Relaxed structures from a DFT study of the reaction O-La(C5H5)2* + H2O → O-La(C5H5)(OH)* + CpH (co-reactant's ligand exchange; following O-H* + LaCp3 → O-La(C5H5)2* + CpH; the grafted La is bonded to one O and two OH of the surface) on hydroxylated hexagonal La2O3(0001), with 10.0 OH per nm²

They can include metastable forms and reference structures, such as a clean host or a free molecule. Learned potentials proposed many of the starting structures, and made any amorphous part.

A slab (C5H17La37O61), relaxed in r2SCAN+rVV10 with the first 45 atoms held:
120
Lattice="11.7859 0 0 -5.893 10.2069 0 0 0 30" pbc="T T F"
O 1.963 1.134 6
O 5.892 1.134 6
O 9.82 1.134 6
O -0.001 4.536 6
O 3.927 4.536 6
O 7.856 4.536 6
O -1.966 7.938 6
O 1.963 7.938 6
O 5.892 7.938 6
La -0.001 2.267 6.603
La 3.928 2.267 6.603
La 7.856 2.267 6.603
La -1.965 5.67 6.603
La 1.963 5.67 6.603
La 5.892 5.67 6.603
La -3.93 9.072 6.603
La -0.001 9.072 6.603
La 3.928 9.072 6.603
O 3.926 0 8.106
O 7.855 0 8.106
O 11.784 0 8.106
O 1.962 3.402 8.106
O 5.891 3.402 8.106
O 9.82 3.402 8.106
O -0.002 6.805 8.106
O 3.926 6.805 8.106
O 7.855 6.805 8.106
La 1.96 1.131 9.585
La 5.888 1.131 9.585
La 9.817 1.131 9.585
La -0.005 4.533 9.585
La 3.924 4.533 9.585
La 7.853 4.533 9.585
La -1.969 7.936 9.585
La 1.96 7.936 9.585
La 5.888 7.936 9.585
O -0.004 2.265 10.241
O 3.924 2.265 10.241
O 7.853 2.265 10.241
O -1.968 5.668 10.241
O 1.96 5.668 10.241
O 5.889 5.668 10.241
O -3.933 9.07 10.241
O -0.004 9.07 10.241
O 3.924 9.07 10.241
O 1.884 1.149 12.042
O 5.873 1.051 12.01
O 9.89 1.179 12.03
O 5.894 7.921 11.963
O 3.966 4.584 12.103
O 7.795 4.568 12.072
O -1.89 7.874 12.098
O 1.927 7.917 12.148
O -0.015 4.566 12.217
La 3.886 2.228 12.663
La 7.856 2.212 12.678
La 5.896 5.761 12.708
La -3.935 9.046 12.707
La -0.009 9.091 12.696
La 3.992 9.116 12.741
La -0.01 2.272 12.787
La -2.057 5.641 12.753
La 2.019 5.64 12.761
O 5.836 2.827 14.16
O 2.336 3.254 14.215
O -5.708 9.897 14.178
O 3.711 0.126 14.314
O 9.207 3.248 14.313
O -3.959 7.072 14.267
O 4.027 7.301 14.318
O 8.154 0.226 14.392
H 5.9 3.683 14.658
O 0.034 8.722 15.102
O 5.858 5.213 15.222
O -1.55 5.846 15.166
O 1.709 5.87 15.175
O -0.122 2.376 15.442
La 1.828 1.137 15.513
La 5.929 7.744 15.712
La 5.769 0.868 15.761
La 3.685 4.564 15.776
La 8.109 4.753 15.763
La 9.562 1.433 15.899
La 2.132 8.052 15.894
La -1.958 7.964 16.02
La 0.069 4.596 16.229
O 3.932 2.289 16.549
O 7.327 2.588 16.639
O -4.027 9.151 16.649
O 4.496 9.487 16.757
O 3.934 6.661 17.202
O 1.709 10.062 17.329
O -1.898 3.586 17.402
O 7.982 6.47 17.36
O 0.015 6.938 17.407
H -4.214 9.594 17.494
H 7.374 2.472 17.593
H 4.162 9.284 17.637
O 2.191 4.106 17.827
O -1.332 10.087 17.787
O 1.417 1.156 18.124
H 4.114 6.585 18.143
H 0.5 1.417 18.244
H -3.881 6.865 18.231
H 9.527 3.793 18.268
H 2.259 4.926 18.33
H -0.634 9.611 18.252
H 1.569 10.158 18.274
H 0.017 7.009 18.366
H 6.11 4.399 18.552
La 3.478 2.044 18.677
C 5.683 3.836 19.373
H 6.95 1.995 19.475
C 6.117 2.578 19.848
H 4.065 5.183 20.105
C 4.606 4.25 20.188
C 5.311 2.217 20.95
C 4.377 3.254 21.162
H 5.415 1.321 21.546
H 3.633 3.291 21.947

A slab (C5H17La37O61), relaxed in r2SCAN+rVV10 with the first 45 atoms held:
120
Lattice="11.7859 0 0 -5.893 10.2069 0 0 0 30" pbc="T T F"
O 1.963 1.134 6
O 5.892 1.134 6
O 9.82 1.134 6
O -0.001 4.536 6
O 3.927 4.536 6
O 7.856 4.536 6
O -1.966 7.938 6
O 1.963 7.938 6
O 5.892 7.938 6
La -0.001 2.267 6.603
La 3.928 2.267 6.603
La 7.856 2.267 6.603
La -1.965 5.67 6.603
La 1.963 5.67 6.603
La 5.892 5.67 6.603
La -3.93 9.072 6.603
La -0.001 9.072 6.603
La 3.928 9.072 6.603
O 3.926 0 8.106
O 7.855 0 8.106
O 11.784 0 8.106
O 1.962 3.402 8.106
O 5.891 3.402 8.106
O 9.82 3.402 8.106
O -0.002 6.805 8.106
O 3.926 6.805 8.106
O 7.855 6.805 8.106
La 1.96 1.131 9.585
La 5.888 1.131 9.585
La 9.817 1.131 9.585
La -0.005 4.533 9.585
La 3.924 4.533 9.585
La 7.853 4.533 9.585
La -1.969 7.936 9.585
La 1.96 7.936 9.585
La 5.888 7.936 9.585
O -0.004 2.265 10.241
O 3.924 2.265 10.241
O 7.853 2.265 10.241
O -1.968 5.668 10.241
O 1.96 5.668 10.241
O 5.889 5.668 10.241
O -3.933 9.07 10.241
O -0.004 9.07 10.241
O 3.924 9.07 10.241
O 1.883 1.15 12.041
O 5.874 1.052 12.009
O 9.89 1.179 12.028
O 5.894 7.921 11.963
O 3.966 4.585 12.103
O 7.796 4.569 12.072
O -1.89 7.874 12.098
O 1.927 7.916 12.147
O -0.016 4.565 12.215
La 3.886 2.228 12.663
La 7.856 2.212 12.678
La 5.897 5.762 12.709
La -3.935 9.046 12.708
La -0.01 9.092 12.695
La 3.991 9.117 12.741
La -0.011 2.271 12.786
La -2.056 5.641 12.754
La 2.018 5.638 12.761
O 5.837 2.826 14.162
O 2.336 3.255 14.214
O -5.708 9.899 14.179
O 3.713 0.133 14.308
O 9.207 3.247 14.313
O -3.961 7.069 14.265
O 4.025 7.308 14.323
O 8.16 0.22 14.391
H 5.897 3.682 14.659
O 0.032 8.724 15.101
O 5.854 5.215 15.222
O -1.55 5.844 15.168
O 1.706 5.869 15.174
O -0.122 2.377 15.448
La 1.829 1.139 15.514
La 5.929 7.747 15.715
La 5.765 0.868 15.764
La 3.684 4.566 15.778
La 8.106 4.753 15.762
La 9.561 1.432 15.901
La 2.131 8.053 15.887
La -1.956 7.96 16.024
La 0.068 4.595 16.236
O 3.927 2.288 16.552
O 7.323 2.587 16.64
O -4.018 9.152 16.639
O 4.517 9.5 16.775
O 3.93 6.668 17.201
O 1.718 10.061 17.325
O -1.906 3.592 17.4
O 7.977 6.471 17.359
O 0.016 6.94 17.408
H -4.19 9.592 17.489
H 7.375 2.47 17.593
H 4.155 9.282 17.64
O 2.191 4.108 17.829
O -1.33 10.089 17.791
O 1.423 1.14 18.133
H 4.106 6.592 18.143
H 0.487 1.321 18.246
H -3.887 6.851 18.237
H 9.522 3.792 18.27
H 2.261 4.925 18.337
H -0.637 9.611 18.261
H 1.575 10.155 18.27
H 0.027 7.014 18.367
H 6.104 4.397 18.558
La 3.471 2.045 18.681
C 5.676 3.835 19.379
H 6.936 1.988 19.473
C 6.107 2.574 19.85
H 4.065 5.186 20.119
C 4.602 4.25 20.197
C 5.302 2.213 20.952
C 4.372 3.252 21.169
H 5.405 1.316 21.548
H 3.63 3.289 21.956

A slab (C5H17La37O61), relaxed in r2SCAN+rVV10 with the first 45 atoms held:
120
Lattice="11.7859 0 0 -5.893 10.2069 0 0 0 30" pbc="T T F"
O 1.963 1.134 6
O 5.892 1.134 6
O 9.82 1.134 6
O -0.001 4.536 6
O 3.927 4.536 6
O 7.856 4.536 6
O -1.966 7.938 6
O 1.963 7.938 6
O 5.892 7.938 6
La -0.001 2.267 6.603
La 3.928 2.267 6.603
La 7.856 2.267 6.603
La -1.965 5.67 6.603
La 1.963 5.67 6.603
La 5.892 5.67 6.603
La -3.93 9.072 6.603
La -0.001 9.072 6.603
La 3.928 9.072 6.603
O 3.926 0 8.106
O 7.855 0 8.106
O 11.784 0 8.106
O 1.962 3.402 8.106
O 5.891 3.402 8.106
O 9.82 3.402 8.106
O -0.002 6.805 8.106
O 3.926 6.805 8.106
O 7.855 6.805 8.106
La 1.96 1.131 9.585
La 5.888 1.131 9.585
La 9.817 1.131 9.585
La -0.005 4.533 9.585
La 3.924 4.533 9.585
La 7.853 4.533 9.585
La -1.969 7.936 9.585
La 1.96 7.936 9.585
La 5.888 7.936 9.585
O -0.004 2.265 10.241
O 3.924 2.265 10.241
O 7.853 2.265 10.241
O -1.968 5.668 10.241
O 1.96 5.668 10.241
O 5.889 5.668 10.241
O -3.933 9.07 10.241
O -0.004 9.07 10.241
O 3.924 9.07 10.241
O 5.881 1.055 12.004
O 9.888 1.179 12.026
O 5.896 7.922 11.964
O 1.882 1.149 12.051
O 3.971 4.591 12.102
O 7.794 4.564 12.074
O -1.892 7.873 12.103
O -0.018 4.565 12.211
O 1.923 7.911 12.16
La 3.895 2.23 12.664
La 7.857 2.209 12.682
La 5.903 5.766 12.714
La -3.935 9.042 12.708
La -0.015 9.098 12.696
La 3.989 9.117 12.742
La -0.017 2.273 12.777
La -2.062 5.64 12.757
La 2.016 5.628 12.757
O 5.841 2.81 14.181
O 2.359 3.27 14.224
O 6.077 9.881 14.19
O 3.741 0.169 14.285
O 9.187 3.238 14.325
O -3.971 7.052 14.258
O 8.192 0.193 14.4
O 4.027 7.345 14.355
H 5.888 3.675 14.665
O 0.025 8.731 15.103
O 5.837 5.211 15.227
O -1.55 5.824 15.168
O 1.7 5.863 15.169
O -0.124 2.384 15.385
La 1.834 1.145 15.483
La 5.939 7.772 15.731
La 5.748 0.872 15.792
La 3.681 4.57 15.8
La 8.093 4.74 15.767
La 9.578 1.419 15.907
La 2.118 8.041 15.86
La -1.93 7.928 16.041
La 0.069 4.57 16.232
O 3.896 2.281 16.57
O -3.955 9.151 16.572
O 7.317 2.573 16.661
O 4.759 9.647 16.95
O 3.932 6.735 17.195
O 1.788 10.043 17.311
O -1.922 3.602 17.376
O 7.955 6.483 17.358
O 0.026 6.923 17.411
H -4.052 9.547 17.452
H 7.401 2.462 17.613
H 4.253 9.345 17.712
O 2.176 4.124 17.835
O -1.346 10.071 17.805
H 0.456 0.77 18.05
O 1.363 1.101 18.089
H 4.075 6.666 18.143
H 9.565 3.741 18.279
H -3.902 6.775 18.269
H -0.655 9.626 18.309
H 1.682 10.099 18.264
H 2.224 4.924 18.369
H 0.05 7.007 18.368
H 6.04 4.309 18.553
La 3.366 2.018 18.683
H 6.803 1.872 19.447
C 5.605 3.759 19.379
C 6.003 2.485 19.842
H 4.035 5.151 20.128
C 4.547 4.201 20.204
C 5.193 2.142 20.947
C 4.293 3.206 21.173
H 5.272 1.239 21.537
H 3.556 3.261 21.962

A slab (C5H17La37O61), relaxed in r2SCAN+rVV10 with the first 45 atoms held:
120
Lattice="11.7859 0 0 -5.893 10.2069 0 0 0 30" pbc="T T F"
O 1.963 1.134 6
O 5.892 1.134 6
O 9.82 1.134 6
O -0.001 4.536 6
O 3.927 4.536 6
O 7.856 4.536 6
O -1.966 7.938 6
O 1.963 7.938 6
O 5.892 7.938 6
La -0.001 2.267 6.603
La 3.928 2.267 6.603
La 7.856 2.267 6.603
La -1.965 5.67 6.603
La 1.963 5.67 6.603
La 5.892 5.67 6.603
La -3.93 9.072 6.603
La -0.001 9.072 6.603
La 3.928 9.072 6.603
O 3.926 0 8.106
O 7.855 0 8.106
O 11.784 0 8.106
O 1.962 3.402 8.106
O 5.891 3.402 8.106
O 9.82 3.402 8.106
O -0.002 6.805 8.106
O 3.926 6.805 8.106
O 7.855 6.805 8.106
La 1.96 1.131 9.585
La 5.888 1.131 9.585
La 9.817 1.131 9.585
La -0.005 4.533 9.585
La 3.924 4.533 9.585
La 7.853 4.533 9.585
La -1.969 7.936 9.585
La 1.96 7.936 9.585
La 5.888 7.936 9.585
O -0.004 2.265 10.241
O 3.924 2.265 10.241
O 7.853 2.265 10.241
O -1.968 5.668 10.241
O 1.96 5.668 10.241
O 5.889 5.668 10.241
O -3.933 9.07 10.241
O -0.004 9.07 10.241
O 3.924 9.07 10.241
O 1.883 1.149 12.04
O 5.873 1.052 12.009
O 9.889 1.179 12.028
O 5.894 7.922 11.964
O 3.967 4.584 12.103
O 7.797 4.57 12.074
O -1.891 7.874 12.099
O 1.927 7.915 12.149
O -0.015 4.565 12.215
La 3.885 2.228 12.663
La 7.856 2.212 12.678
La 5.895 5.762 12.709
La -3.936 9.047 12.708
La -0.01 9.092 12.695
La 3.992 9.116 12.742
La -0.011 2.27 12.787
La -2.055 5.641 12.754
La 2.019 5.638 12.76
O 5.835 2.826 14.16
O 2.335 3.253 14.212
O -5.712 9.904 14.174
O 3.71 0.127 14.31
O 9.209 3.245 14.313
O -3.96 7.074 14.271
O 4.028 7.301 14.319
O 8.153 0.226 14.392
H 5.899 3.682 14.657
O 0.032 8.723 15.1
O 5.857 5.214 15.223
O -1.55 5.845 15.169
O 1.708 5.868 15.175
O -0.121 2.379 15.449
La 1.828 1.14 15.514
La 5.927 7.743 15.716
La 5.769 0.867 15.761
La 3.685 4.565 15.775
La 8.109 4.753 15.763
La 9.562 1.434 15.9
La 2.129 8.052 15.891
La -1.96 7.964 16.02
La 0.069 4.598 16.235
O 3.93 2.289 16.55
O 7.325 2.588 16.638
O -4.025 9.153 16.638
O 4.495 9.486 16.76
O 3.933 6.659 17.203
O 1.712 10.062 17.327
O -1.905 3.593 17.401
O 7.981 6.471 17.361
O 0.027 6.948 17.407
H -4.201 9.594 17.487
H 7.375 2.468 17.591
H 4.146 9.276 17.632
O 2.191 4.107 17.829
O -1.334 10.087 17.787
O 1.418 1.146 18.125
H 4.104 6.578 18.146
H -3.883 6.841 18.243
H 0.493 1.372 18.25
H 9.52 3.793 18.269
H 2.266 4.925 18.334
H -0.647 9.602 18.257
H 1.557 10.146 18.271
H 0.038 7.017 18.366
H 6.102 4.397 18.55
La 3.474 2.045 18.678
C 5.677 3.835 19.372
H 6.939 1.989 19.465
C 6.11 2.574 19.843
H 4.064 5.183 20.113
C 4.603 4.248 20.192
C 5.307 2.213 20.947
C 4.375 3.25 21.164
H 5.409 1.314 21.541
H 3.635 3.287 21.952
